compound  case  theory  remark  result
amorphous InGaZnO4 of low density (5.53 g/cm³)  O atom (bonded to 2 In, 1 Ga and 1 Zn; 2.94 Å from the defect) at an O vacancy holding two H (charge +2; as one H on metal and a hydroxyl; the missing O was bonded to 2 In and 2 Zn; nearest metals In at 1.9 Å, In at 2.1 Å, Zn at 2.4 Å, Zn at 3.1 Å and Ga at 3.6 Å)  HSE06 on r2SCAN geometries  such values missed their lab check; a learned potential made the glass; the sign means little, as η is near 1  quadrupole coupling C_Q of ¹⁷O 2.85 MHz
AlH(iPr-amd) adsorbed on Cu(111)  iPr-amd: N,N'-diisopropylacetamidinate  r2SCAN+rVV10//rev-vdW-DF2  the same calculation in rev-vdW-DF2 missed its lab check  formation energy (against Al(s), CH4(g), NH3(g) and H2(g)) 4.85 eV